{"compound": "Zn3Ge3P3Sb2As", "space_group": "Cm", "method": "HSE06", "ZnGePAs–ZnGePSb mixing energy (R3m endmembers as reference) [meV per atom]": -0.482}